Relaxed structures from a DFT study of interstitial H near the interface of HfO2 on GaN(0001)

They can include metastable forms and reference structures, such as a clean host or a free molecule. Learned potentials proposed many of the starting structures, and made any amorphous part.

A periodic cell (Ga150H9Hf72N150O146, net moment 1 μB), relaxed in HSE06:
527
Lattice="11.037 11.47 0 -11.92 11.47 0 0.3635 -0.1144 23.3649" pbc="T T T"
N -2.531 2.6 0.087
N 2.566 3.977 0.122
N -6.587 6.384 0.121
N 4.89 6.382 0.123
N -1.229 7.87 0.098
N 0.992 10.249 0.121
N -10.485 10.252 0.115
N -5.202 11.891 0.084
N 6.278 11.891 0.093
N -2.965 14.069 0.095
N -6.145 14.849 0.085
N 5.338 14.841 0.083
N 2.128 15.442 0.112
N 1.39 18.491 0.14
N -1.674 19.342 0.108
N 0.571 1.589 0.189
N -0.503 4.722 0.157
N 1.837 7.023 0.154
N -4.482 8.635 0.206
N 6.995 8.633 0.215
N -7.314 9.343 0.218
N 4.164 9.343 0.219
N 0.13 13.053 0.2
N -0.94 16.186 0.16
N -3.47 5.635 0.275
N -2.149 10.923 0.334
N 9.329 10.926 0.334
N -3.911 17.103 0.276
N -8.254 12.448 0.369
N 3.226 12.444 0.37
Ga 4.37 4.57 0.726
Ga 0.552 8.426 0.707
Ga -2.661 9.075 0.726
Ga 3.932 16.035 0.72
Ga 0.112 19.898 0.705
Ga -3.108 20.548 0.729
Ga -0.748 2.91 0.824
Ga 1.259 5.26 0.809
Ga -1.645 6.108 0.83
Ga -5.638 10.077 0.846
Ga 5.835 10.076 0.847
Ga -8.682 10.596 0.768
Ga 2.795 10.593 0.77
Ga -3.436 12.311 0.789
Ga 8.041 12.314 0.794
Ga -1.181 14.374 0.834
Ga -4.375 15.255 0.783
Ga 7.104 15.257 0.784
Ga 0.822 16.726 0.802
Ga -2.086 17.574 0.828
Ga -4.848 6.86 0.947
Ga 3.557 7.609 0.896
Ga -6.529 13.096 0.872
Ga 4.948 13.092 0.879
Ga -9.675 13.67 0.903
Ga 1.806 13.666 0.901
Ga -5.29 18.327 0.948
Ga 3.109 19.073 0.892
Ga -11.816 11.386 0.988
Ga -0.337 11.381 0.996
N 4.442 4.574 2.724
N 0.512 8.391 2.711
N -2.597 9.133 2.726
N 4.004 16.044 2.717
N 0.073 19.863 2.705
N -3.04 20.607 2.727
N -0.803 3.002 2.793
N -3.905 3.815 2.757
N 1.356 5.316 2.769
N -1.702 6.101 2.783
N -4.814 6.855 2.849
N 3.577 7.62 2.823
N -5.652 9.976 2.797
N 5.824 9.977 2.801
N -8.748 10.667 2.758
N 2.729 10.666 2.764
N -3.452 12.23 2.753
N 8.026 12.234 2.758
N -6.541 13.011 2.804
N 4.937 13.011 2.81
N -9.652 13.727 2.837
N 1.829 13.726 2.834
N -1.241 14.469 2.797
N -4.346 15.284 2.755
N 0.918 16.785 2.761
N -2.143 17.57 2.78
N 3.137 19.09 2.816
N -0.375 11.411 2.891
N -5.256 18.324 2.851
N -0.816 22.885 2.883
Ga -2.578 2.536 3.413
Ga 2.696 4.059 3.407
Ga -0.396 4.801 3.414
Ga -3.46 5.587 3.431
Ga 4.887 6.334 3.43
Ga 1.796 7.104 3.401
Ga -1.255 7.894 3.384
Ga -4.348 8.664 3.412
Ga 7.128 8.665 3.409
Ga -7.421 9.418 3.401
Ga 4.056 9.418 3.407
Ga -10.496 10.14 3.421
Ga 0.982 10.136 3.428
Ga -2.17 10.91 3.413
Ga 9.309 10.913 3.411
Ga -5.208 11.743 3.428
Ga 6.27 11.743 3.431
Ga -8.31 12.448 3.408
Ga 3.167 12.448 3.413
Ga -3.019 14.003 3.408
Ga -6.124 14.805 3.395
Ga 5.354 14.806 3.398
Ga 2.258 15.527 3.401
Ga -0.834 16.27 3.409
Ga -3.9 17.057 3.426
Ga 4.447 17.801 3.427
Ga 1.357 18.574 3.394
Ga -1.696 19.365 3.377
Ga 0.503 1.747 3.465
Ga 0.068 13.214 3.465
N -1.702 19.357 5.346
N 0.498 1.761 5.404
N 2.707 4.064 5.367
N -0.387 4.817 5.378
N -3.466 5.592 5.382
N 4.91 6.353 5.376
N 1.813 7.111 5.366
N -1.262 7.885 5.355
N -4.346 8.648 5.368
N 7.13 8.648 5.365
N -7.429 9.407 5.357
N 4.047 9.405 5.365
N 0.956 10.156 5.382
N -2.153 10.925 5.367
N 9.327 10.929 5.364
N -5.216 11.71 5.37
N 6.261 11.711 5.373
N -8.315 12.46 5.358
N 3.162 12.461 5.364
N 0.064 13.227 5.402
N -3.022 13.995 5.369
N 8.457 13.999 5.377
N -6.114 14.78 5.351
N 5.362 14.782 5.354
N 2.269 15.532 5.357
N -0.826 16.286 5.37
N -3.907 17.062 5.377
N 4.471 17.819 5.372
N 1.377 18.582 5.353
N 0.516 21.632 5.372
Ga 2.277 2.267 5.981
Ga -0.819 3.041 6.032
Ga 4.476 4.572 5.992
Ga 1.376 5.331 6.007
Ga -1.699 6.105 6.01
Ga -4.801 6.87 6.006
Ga 6.679 6.871 6
Ga 3.582 7.628 5.998
Ga 0.494 8.38 6.017
Ga -2.586 9.149 6.021
Ga 8.892 9.152 6.01
Ga -5.668 9.921 5.998
Ga 5.809 9.922 5.998
Ga -8.754 10.674 5.994
Ga 2.723 10.677 5.998
Ga -0.382 11.434 5.995
Ga 11.097 11.435 5.994
Ga -3.456 12.207 6.012
Ga 8.022 12.209 6.012
Ga -6.546 12.982 5.969
Ga 4.931 12.984 5.973
Ga 1.839 13.744 5.991
Ga -1.259 14.505 6.018
Ga -4.343 15.273 5.99
Ga 7.129 15.275 6
Ga 4.03 16.042 6
Ga 0.943 16.801 5.995
Ga -2.137 17.576 5.998
Ga 3.146 19.099 5.991
Ga 0.059 19.853 6.001
N 2.279 2.269 7.926
N 4.49 4.573 7.937
N -5.672 9.916 7.946
N 5.803 9.913 7.947
N -8.759 10.679 7.94
N 2.717 10.681 7.945
N -0.383 11.45 7.947
N 11.097 11.452 7.947
N -6.536 12.968 7.91
N 4.942 12.969 7.913
N 1.841 13.751 7.938
N -4.333 15.269 7.944
N 4.037 16.042 7.944
N 0.946 16.808 7.95
N 3.151 19.101 7.946
N -0.81 3.047 8.005
N 1.378 5.333 7.976
N -1.704 6.103 7.973
N -4.803 6.875 7.967
N 6.674 6.875 7.963
N 3.58 7.626 7.961
N 0.486 8.382 7.976
N -2.585 9.156 7.979
N 8.89 9.161 7.965
N -3.452 12.194 7.965
N 8.025 12.196 7.965
N -1.25 14.503 7.982
N 7.135 15.27 7.954
N -2.142 17.575 7.962
N 0.056 19.858 7.951
Ga 2.726 4.048 8.54
Ga -8.301 12.471 8.536
Ga 3.177 12.477 8.541
Ga -6.11 14.746 8.532
Ga 5.353 14.749 8.548
Ga 0.531 1.749 8.59
Ga -0.388 4.847 8.634
Ga -3.479 5.597 8.581
Ga 4.906 6.357 8.593
Ga 1.819 7.122 8.602
Ga -1.284 7.881 8.643
Ga -4.353 8.664 8.628
Ga 7.127 8.662 8.622
Ga -7.432 9.412 8.588
Ga 4.043 9.412 8.588
Ga 0.941 10.183 8.561
Ga -2.123 10.929 8.635
Ga 9.355 10.93 8.629
Ga -5.227 11.689 8.581
Ga 6.247 11.69 8.58
Ga 0.093 13.218 8.587
Ga -3.024 13.975 8.575
Ga 8.447 13.978 8.578
Ga 2.273 15.536 8.583
Ga -0.81 16.302 8.591
Ga -3.918 17.066 8.563
Ga 4.464 17.824 8.596
Ga 1.388 18.592 8.587
Ga -1.709 19.367 8.603
Ga 0.503 21.649 8.565
N 2.76 4.039 10.477
N -3.502 5.589 10.53
N -7.438 9.432 10.544
N 4.029 9.419 10.542
N 0.935 10.196 10.496
N -5.218 11.679 10.526
N 6.257 11.674 10.525
N -8.279 12.483 10.46
N 3.199 12.485 10.465
N -3.029 13.951 10.55
N 8.445 13.957 10.547
N -6.098 14.731 10.461
N 5.35 14.731 10.477
N 2.278 15.548 10.524
N -3.938 17.064 10.528
N 1.391 18.61 10.543
N 0.494 21.658 10.497
N 0.562 1.763 10.565
N -0.381 4.856 10.645
N 4.882 6.356 10.567
N 1.799 7.119 10.585
N -1.292 7.878 10.604
N -4.361 8.681 10.581
N 7.115 8.673 10.575
N -2.099 10.937 10.601
N 9.378 10.935 10.596
N 0.125 13.227 10.559
N -0.824 16.295 10.57
N 4.444 17.824 10.562
N -1.722 19.371 10.558
Ga 7.095 15.257 11.041
Ga 2.364 2.269 11.12
Ga -0.809 3.026 11.066
Ga 4.522 4.525 11.108
Ga 1.459 5.282 11.118
Ga -4.813 6.897 11.136
Ga 6.666 6.895 11.143
Ga 0.468 8.449 11.115
Ga -8.776 10.717 11.082
Ga 2.704 10.723 11.077
Ga 1.923 13.756 11.123
Ga -1.242 14.49 11.051
Ga -4.362 15.255 11.052
Ga -2.175 17.589 11.113
Ga 0.048 19.889 11.141
Ga 3.564 7.662 11.184
Ga 5.771 9.939 11.248
Ga 11.144 11.44 11.247
Ga -3.477 12.141 11.161
Ga 8.001 12.143 11.151
Ga -6.525 12.964 11.156
Ga 4.952 12.96 11.171
Ga 4.053 16.01 11.159
Ga 0.966 16.828 11.245
Ga 3.137 19.136 11.169
Ga -1.784 6.119 11.297
Ga -2.6 9.161 11.333
Ga 8.884 9.159 11.31
Ga -5.702 9.948 11.259
Ga -0.337 11.451 11.251
O -0.882 2.797 12.918
O 2.041 5.272 12.931
H 8.872 9.184 12.871
H -2.623 9.254 12.89
O 2.521 10.986 12.868
O -8.978 11.05 12.864
O -1.3 14.278 12.913
O -4.37 15.181 12.927
O 7.092 15.159 12.909
O -7.139 15.667 12.937
O 2.487 2.415 13.019
O -5.07 6.91 12.981
O 6.502 6.856 13.004
O 0.636 8.623 12.988
O 4.955 12.699 12.975
O -6.555 12.762 12.959
O 2.083 13.784 13.015
O 4.415 15.707 12.982
O 1.808 16.689 13.015
O -2.336 17.611 13.02
O 0.24 20.16 12.995
O 0.33 0.089 13.12
O -2.236 6.235 13.073
O 3.415 7.859 13.071
O -5.817 9.945 13.121
O 5.667 9.892 13.109
O -0.098 11.557 13.122
O -3.606 12.096 13.089
O 7.879 12.083 13.072
H -1.372 17.453 13.148
O 2.958 19.343 13.057
Hf 1.096 18.473 13.822
Hf 1.552 7.056 13.886
Hf -3.072 13.94 13.901
Hf 8.371 13.944 13.891
Hf 0.685 1.922 13.98
Hf 0.288 13.415 13.978
Hf -4.992 5.121 14.073
Hf -5.541 16.519 14.092
Hf 5.169 8.021 14.179
Hf -6.346 8.058 14.17
Hf -8 12.301 14.162
Hf 3.471 12.282 14.159
Hf 3.291 4.32 14.306
Hf -10.241 10.19 14.336
Hf 1.223 10.202 14.331
Hf 3.011 15.863 14.436
O 4.689 6.027 14.583
Hf -4.589 11.087 14.613
Hf 6.86 11.101 14.579
O 4.301 17.551 14.642
O -0.03 5.999 14.681
O -0.504 17.447 14.751
O -2.518 4.11 15.045
Hf -2.032 6.202 15.009
O -4.669 9.017 14.981
O 6.811 9.026 14.996
O -2.899 15.56 15.066
O 1.466 3.417 15.193
O -8.381 10.465 15.166
O 3.066 10.462 15.184
O -10.038 12.293 15.156
O 1.426 12.27 15.157
O 1.074 14.878 15.22
Hf -2.511 17.648 15.177
O -1.029 1.853 15.363
O 2.42 5.902 15.415
O -1.455 13.296 15.352
O -7.953 14.008 15.444
O 1.459 8.283 15.469
O -6.338 11.871 15.54
O -4.155 13.195 15.518
O 7.271 13.184 15.469
O 3.561 13.958 15.483
O 1.966 17.402 15.457
O -4.499 17.733 15.53
O 0.97 19.746 15.473
O -4.026 6.31 15.577
O 5.128 11.823 15.552
O 5.54 15.575 15.746
O -0.153 10.152 15.799
O -5.895 15.554 15.806
O -0.615 21.65 15.781
O -2.935 10.73 15.863
O 8.519 10.771 15.871
O -7.194 8.407 16.112
O 4.298 8.372 16.088
O -1.784 7.949 16.232
O -2.258 19.413 16.247
Hf 0.699 4.958 16.326
Hf 0.276 16.414 16.354
Hf -3.644 8.86 16.659
Hf 7.825 8.935 16.687
Hf -1.194 11.647 16.663
Hf 10.272 11.667 16.681
Hf -5.905 13.689 16.707
Hf 5.557 13.689 16.679
O -1.487 5.276 16.846
Hf -2.107 3.161 16.893
Hf -7.271 10.413 16.855
Hf 4.174 10.375 16.87
Hf -2.567 14.578 16.908
O -2.019 16.748 16.915
Hf 2.989 7.119 16.994
Hf -9.391 13.684 17.03
Hf 2.088 13.673 17.044
Hf 2.538 18.635 16.988
O -5.238 10.171 17.144
Hf -0.429 20.074 17.14
Hf 0.007 8.585 17.175
O 6.209 10.144 17.189
O 4.659 5.862 17.319
O 4.196 17.337 17.306
O 2.429 4.341 17.355
Hf -4.815 5.47 17.4
O 1.989 15.801 17.374
Hf -5.243 16.92 17.447
O 0.837 1.23 17.548
O 0.758 6.606 17.486
O 0.396 12.69 17.547
O 7.086 14.939 17.54
O 0.226 18.062 17.538
O -0.108 3.637 17.634
O -4.386 14.906 17.601
O -0.581 15.092 17.619
O -8.379 11.989 17.712
O 3.109 11.986 17.72
O 2.093 8.905 17.847
O -4.585 7.505 17.895
O 6.968 7.486 17.877
O 1.584 20.371 17.871
O -2.119 12.893 18.032
O 9.359 12.933 18.031
O -7.496 14.295 18.099
O 3.985 14.306 18.113
O -0.845 10.2 18.186
O -1.297 21.671 18.179
O -5.823 12.374 18.344
O 5.675 12.4 18.344
O -3.286 9.566 18.671
O 8.194 9.604 18.692
Hf 3.814 4.728 18.807
O -3.062 5.81 18.809
O -7.067 9.827 18.838
Hf 3.385 16.221 18.802
Hf -1.1 5.621 18.863
O 4.41 9.866 18.878
Hf -1.556 17.08 18.911
O -3.532 17.231 18.892
O 3.066 6.714 19.065
O -0.984 7.645 19.112
O 2.623 18.204 19.06
Hf 0.05 2.277 19.2
Hf -5.107 10.558 19.171
Hf 6.369 10.582 19.198
Hf -0.389 13.727 19.2
O 5.426 16.333 19.24
O -1.592 19.106 19.166
O 2.133 2.75 19.338
O 1.684 14.184 19.329
O -6.068 16.312 19.253
Hf -7.593 12.626 19.621
Hf 3.905 12.64 19.609
O -1.413 3.726 19.655
Hf -3.596 7.587 19.716
Hf -8.635 8.921 19.718
Hf 2.854 8.911 19.721
O -1.846 15.171 19.673
Hf -3.984 19.068 19.712
Hf -1.834 10.473 19.943
Hf 9.649 10.489 19.959
O -0.066 0.569 20.304
O -0.525 12.031 20.31
O -5.057 8.911 20.441
O 6.438 8.906 20.431
O -9.135 10.706 20.371
O 2.311 10.677 20.381
O -3.568 11.628 20.426
O 7.925 11.655 20.451
O -6.211 11.53 20.735
O -6.368 13.973 20.694
O 5.116 13.99 20.692
O 0.935 16.568 20.739
O 1.364 5.121 20.784
O 5.279 11.553 20.752
O 0.888 19.348 20.839
O 1.361 7.889 20.867
O 3.904 4.7 20.961
O -2.439 8.724 20.972
O 3.471 16.184 20.955
O -2.894 20.241 21.031
O -1.415 5.902 21.066
O -7.495 7.922 21.137
O 4.007 7.912 21.13
O -1.829 17.351 21.104
O -4.598 6.463 21.184
Hf -5.756 15.877 21.162
Hf 5.713 15.889 21.151
O -5.024 17.929 21.188
O -0.753 21.341 21.242
O 0.191 2.851 21.296
Hf -0.633 7.829 21.293
O -0.337 9.867 21.257
O 2.52 12.939 21.326
O -8.967 12.951 21.331
O -0.233 14.308 21.306
O -3.99 14.87 21.289
O 7.491 14.897 21.285
Hf -1.1 19.312 21.313
Hf 2.136 3.345 21.446
Hf 1.708 14.802 21.434
Hf 2.18 17.907 21.431
Hf 2.645 6.437 21.453
Hf -4.828 12.803 21.495
Hf 6.659 12.829 21.515
Hf -10.476 11.416 21.618
Hf 0.994 11.406 21.622
Hf -1.485 3.931 21.684
Hf -1.916 15.375 21.702
Hf -5.713 8.024 22.077
Hf 5.789 8.017 22.063
H -3.21 5.757 22.65
H -1.674 10.804 22.69
H 9.792 10.81 22.69
H -7.945 12.441 22.718
H 3.537 12.432 22.718
H -3.651 17.225 22.651
